First-principles data

tetragonal Na4O4Ru [#87] by MACE-MPA-0 (machine-learned potential) => average volume per atom 13.9 A^3/atom
InGaTe2 [C2/m] by r2SCAN meta-GGA => density 6.566 g/cm^3, mean distance to the closest neighbouring atom 3.013 Å, unit cell dimension a 7.404 Å, b lattice parameter 4.275 Å, c lattice constant 7.451 Å, lattice angle β of the conventional cell 109.4 °
rhombohedral Ga4N5Y [#166] by DFT (PBEsol) => calculated lowest direct band-gap energy E_dir 0.593 eV
zinc-blende cadmium telluride, (111) plane strained biaxially by +2%, remaining dimensions unchanged by DFT (PBE) (remark: doubtful) => energy relative to the unstrained structure 6.378 meV per atom